Compound	System	Functional	Remark	Energy of the transition state less that on the clean surface, both relative to the gas [eV]
the reaction HCOOH* → HCOO* + H* on Rh(111) precovered with 4.0 C per nm²	1.01 nm² cell	RPBE//rev-vdW-DF2	the clean surface's value is doubtful	0.28
reaction MoCp(CO)2(NO)* → Mo(CO)2(NO)* + (Cp)* on Mo(321) precovered with 1.8 (Cp) per nm²	surface cell area 1.67 nm²	RPBE//rev-vdW-DF2	the barrier may be far too high, as the path may not begin at the reactant's lowest pose; the clean surface's value is doubtful	1.87
reaction Ru(EtCp)(dmpd)* → Ru(EtCp)* + dmpd* on Ru(0001) precovered with 10.1 H per nm²	1.59 nm² cell, dmpd: 2,4-dimethylpentadienyl	optB88-vdW//rev-vdW-DF2	the same calculation in rev-vdW-DF2 missed its lab check on clean surfaces' barriers; the search may have missed a lower arrangement of the layer; only an estimate, as no saddle converged; the clean surface's value is doubtful; further bonds break past the saddle	0.05
reaction Cu(dmap)2* → Cu(CH3N(CH3)CH2C(CH3)O)(dmap)* + H* on Al-terminated θ-CuAl2(001) precovered with 1.6 dmap per nm²	1.83 nm² cell, dmap: 1-dimethylamino-2-propoxide	rev-vdW-DF2	this method missed its lab check on clean surfaces' barriers; the layer rearranges into a higher form than its reference, and a lower one may exist; it binds differently on the clean surface	1.22
surface reaction O2(ad) → 2 O(ad) on Ir(111) with coadsorbed acetylacetonate (acac) at 1.9 nm⁻²	1.61 nm² cell, acac: acetylacetonate	RPBE//rev-vdW-DF2	the barrier may be too high, as the path starts above the reactants' lowest state; the clean surface's cell may differ in width; the top lies below the separated reactants or products	-0.18
SiH3Cl(a) → SiH3(a) + Cl(a) on Si-terminated t-MoSi2(112) predosed to a coverage of 12.1 O atoms/nm²	surface cell area 1.24 nm²	optB88-vdW//rev-vdW-DF2	the same calculation in rev-vdW-DF2 missed its lab check on clean surfaces' barriers; the layer has a lower arrangement that the search missed; the surface itself rearranges; may include a further rebuilding of the surface; it binds differently on the clean surface	0.57
reaction Ni(tmeda)Cl2* → Ni(CH3N(CH3)CH2CHN(CH3)CH3)Cl2* + H* on Al/Ni-terminated NiAl(110) precovered with 12.2 Al per nm²	1.64 nm² cell, tmeda: tetramethylethylenediamine	RPBE//rev-vdW-DF2	the surface itself rearranges; only an estimate, as no saddle converged; may be bound too weakly, as this method favours another spin; it binds differently on the clean surface	-2.11
reaction SiH4* + Cl* → SiH3* + HCl* on Co/Si-terminated CoSi(100) precovered with 8.5 Cl per nm²	surface cell area 1.17 nm²	rev-vdW-DF2	this method missed its lab check on clean surfaces' barriers; the barrier may be too high, as the path starts above the reactants' lowest state; the surface itself rearranges; the layer rearranges into a higher form than its reference, and a lower one may exist; it binds differently on the clean surface	3.57